r2SCAN + spin-orbit coupling run on Cs2S2 [P4_12_12, No. 92] finished: r²SCAN energy gap with spin-orbit interaction = 2.46 eV
r2SCAN run on C2PV4 [Cmcm, No. 63] finished: shear modulus G = 119 GPa, Young's modulus of elasticity = 308 GPa, lateral contraction ratio ν = 0.30, crystal density = 5.76 g/cc, bulk modulus under hydrostatic loading = 251 GPa, universal anisotropic index = 0.69
r2SCAN run on TbRuSi [Pnma] finished: lightness (L*) = 74, CIE a* = 4, CIELAB yellow-blue coordinate b* = 0.00, chroma C* = 4
r2SCAN+U run on CrFeO6Y2 [P2_1/c, No. 14] finished: electron m* at 19° relative to the a–b plane normal = 2.6 m₀, b-axis electron effective mass = 3.8 m₀, electron effective mass in a direction tilted 19 degrees from the a axis = 5.5 m₀
r2SCAN+rVV10 run on CdIn2NpCl8 [P2/m] finished: distance between the nearest cadmium and chlorine atoms = 2.45 Å, distance between the nearest neptunium and chlorine atoms = 2.59 Å, distance between the nearest indium and chlorine atoms = 3.03 Å
r2SCAN run on As6CoPd [C2/m, No. 12] finished: formation energy per atom = -0.22 eV atom⁻¹
r2SCAN run on CuNi3Se6 [R3] finished: magnetization M = 0.00 μB/atom
r2SCAN run on GeRu4V3 [Pmmm, No. 47] finished: average interband ε₂ between 800 and 2500 nm = 36
r2SCAN+U run on KCoSnO4 [P2/m] finished: mean Bader effective charge QB of K = 0.87 e, mean Bader effective charge QB of Co = 1.46 e, mean Bader effective charge QB of Sn = 2.51 e, mean Bader effective charge QB of O = -1.21 e
r2SCAN + spin-orbit coupling run on alpha-Bi2O5Se finished: r²SCAN energy gap with spin-orbit interaction = 3.00 eV
r2SCAN run on CMgScY2 [P4/mmm, No. 123] finished: lightness (L*) = 73, CIE a* = 2, CIELAB yellow-blue coordinate b* = -4, chroma C* = 4
r2SCAN run on Cu3La3Pd2 [Cmcm, No. 63] finished: unscreened Drude plasma energy = 2.81 eV, lowest of the three principal unscreened plasma energies = 2.32 eV, first (lowest) plasmon energy = 10.54 eV, −ε1/ε2 at 633 nm = 0.43, αs (opaque sample) = 42 %, visible light transmission (VLT) through a 10 nm film = 39 %
r2SCAN+rVV10 run on C12H14Br2I4N2Pb [P21/c] finished: average volume of nitrogen atoms by Bader partitioning = 13.6 Å³, average volume of hydrogen atoms by Bader partitioning = 5.1 Å³, average volume of lead atoms by Bader partitioning = 26.4 Å³, average volume of carbon atoms by Bader partitioning = 11.3 Å³, average volume of iodine atoms by Bader partitioning = 53.1 Å³, average volume of bromine atoms by Bader partitioning = 37.2 Å³
r2SCAN+rVV10 run on O7SrTa2Tl2 [C2/m, No. 12] finished: density of states effective mass for electrons = 1.1 m₀, effective density of states in the conduction band at 300 K = 3e+19 cm⁻³, energy difference between the first and second conduction bands = 0.11 eV, hole effective mass = 1.3 m₀, hole density-of-states effective mass = 2.2 m₀, hole effective density of states (Nv) at 300 K = 8.1e+19 cm⁻³
r2SCAN run on AgAu6Zr [C2/m, No. 12] finished: average volume of zirconium atoms by Bader partitioning = 12.8 Å³, average volume of silver atoms by Bader partitioning = 15.6 Å³, average volume of gold atoms by Bader partitioning = 19.1 Å³
r2SCAN run on YRuPd2Ga4 [R-3m] finished: shear modulus G = 49.4 GPa, Young's modulus of elasticity = 130 GPa, lateral contraction ratio ν = 0.32, crystal density = 8.45 g/cc, bulk modulus under hydrostatic loading = 113 GPa, universal anisotropic index = 1.7